First-principles data

KTlIn2Se4 (I422), temperature: 600, bands: hse06, carriers: electrons, doping: 19 by phonons at Γ and the response to a field (r2SCAN+rVV10) → static dielectric constant εs (AMSET input) 17.0, effective polar-mode energy Epo 13 meV
LiInSb4 (F222), temperature: 600, bands: hse06, carriers: electrons, doping: 19 by phonons at Γ and the response to a field (r2SCAN+rVV10) → static dielectric constant εs (AMSET input) 18.4, effective polar-mode energy Epo 19 meV
tetragonal Ga2Se5 (I4/m), temperature: 900, bands: hse06, carriers: holes, doping: 19 by phonons at Γ and the response to a field (r2SCAN) → static dielectric constant εs (AMSET input) 25.3, effective polar-mode energy Epo 24 meV
monoclinic Ag2CdGeTe4 (Pc) by phonons at Γ and the response to a field (r2SCAN) → static dielectric constant εs (AMSET input) 12.5, effective polar-mode energy Epo 17 meV
2H-CSi (P6_3mc), temperature: 300, bands: hse06, carriers: holes, doping: 19 by phonons at Γ and the response to a field (r2SCAN) → static dielectric constant εs (AMSET input) 10.0, effective polar-mode energy Epo 121 meV
trigonal GeSn2Te3 (P3_1) by phonons at Γ and the response to a field (r2SCAN) → static dielectric constant εs (AMSET input) 84.4, effective polar-mode energy Epo 16 meV
tetragonal Ga4Sb2SnTe (I-42m) by phonons at Γ and the response to a field (r2SCAN+rVV10) → static dielectric constant εs (AMSET input) 17.4, effective polar-mode energy Epo 22 meV
rhombohedral BrIZr (R3m), temperature: 900, bands: hse06, carriers: holes, doping: 19 by phonons at Γ and the response to a field (r2SCAN) → static dielectric constant εs (AMSET input) 10.2, effective polar-mode energy Epo 25 meV
monoclinic Ba3GaN3 (P2_1/c), temperature: 900, bands: hse06, carriers: electrons, doping: 19 by phonons at Γ and the response to a field (r2SCAN) → static dielectric constant εs (AMSET input) 24.4, effective polar-mode energy Epo 44 meV
GaAlN2 (Pmc21), temperature: 300, bands: hse06, carriers: holes, doping: 19 by phonons at Γ and the response to a field (r2SCAN) → static dielectric constant εs (AMSET input) 9.0, effective polar-mode energy Epo 97 meV
cubic BiRhSe (P2_13), temperature: 600, carriers: electrons, doping: 19 by phonons at Γ and the response to a field (r2SCAN+rVV10) → static dielectric constant εs (AMSET input) 34.6, effective polar-mode energy Epo 20 meV
tetragonal CdCu2Te4Ti (P-42m), temperature: 600, bands: hse06, carriers: holes, doping: 19 by phonons at Γ and the response to a field (r2SCAN+rVV10) → static dielectric constant εs (AMSET input) 12.3, effective polar-mode energy Epo 11 meV
ZnSb2O4 (P42/mbc), temperature: 900, bands: hse06, carriers: electrons, doping: 19 by phonons at Γ and the response to a field (r2SCAN) → static dielectric constant εs (AMSET input) 10.8, effective polar-mode energy Epo 45 meV
rhombohedral As2BaCe (R-3m), temperature: 600, bands: hse06, carriers: holes, doping: 19 by phonons at Γ and the response to a field (r2SCAN+rVV10) → static dielectric constant εs (AMSET input) 28.5, effective polar-mode energy Epo 23 meV
In4SnTe4 (I-4), temperature: 600, bands: hse06, carriers: electrons, doping: 19 by phonons at Γ and the response to a field (r2SCAN+rVV10) → static dielectric constant εs (AMSET input) 13.6, effective polar-mode energy Epo 17 meV
NaCdSb (Pnma), temperature: 900, bands: hse06, carriers: holes, doping: 19 by phonons at Γ and the response to a field (r2SCAN) → static dielectric constant εs (AMSET input) 23.8, effective polar-mode energy Epo 18 meV
tetragonal Cu4MgNb2Te8 (I-42m) by phonons at Γ and the response to a field (r2SCAN) → static dielectric constant εs (AMSET input) 8.6, effective polar-mode energy Epo 21 meV
MgZn2As2 (P-3m1), temperature: 300, bands: hse06, carriers: electrons, doping: 19 by phonons at Γ and the response to a field (r2SCAN) → static dielectric constant εs (AMSET input) 28.5, effective polar-mode energy Epo 30 meV
cubic Ba2MoO6Zn (Fm-3m), temperature: 900, bands: hse06, carriers: electrons, doping: 19 by phonons at Γ and the response to a field (r2SCAN+U) → static dielectric constant εs (AMSET input) 38.5, effective polar-mode energy Epo 63 meV
tetradymite-type Bi2SeTe2, temperature: 600, bands: hse06, carriers: holes, doping: 19 by phonons at Γ and the response to a field (r2SCAN+rVV10) → static dielectric constant εs (AMSET input) 60.1, effective polar-mode energy Epo 18 meV
rhombohedral AlCOSc (R-3m), temperature: 300, bands: hse06, carriers: holes, doping: 19 by phonons at Γ and the response to a field (r2SCAN) → static dielectric constant εs (AMSET input) 21.8, effective polar-mode energy Epo 71 meV
Ba2AuP (Fm-3m), temperature: 600, bands: hse06, carriers: electrons, doping: 19 by phonons at Γ and the response to a field (r2SCAN+rVV10) → static dielectric constant εs (AMSET input) 31.5, effective polar-mode energy Epo 26 meV
orthorhombic In4Se3 (Pnnm), temperature: 600, bands: hse06, carriers: electrons, doping: 19 by phonons at Γ and the response to a field (r2SCAN+rVV10) → static dielectric constant εs (AMSET input) 27.3, effective polar-mode energy Epo 15 meV
rhombohedral As2MgSe2Te2 (R-3m), temperature: 300, bands: hse06, carriers: electrons, doping: 19 by phonons at Γ and the response to a field (r2SCAN+rVV10) → static dielectric constant εs (AMSET input) 87.9, effective polar-mode energy Epo 23 meV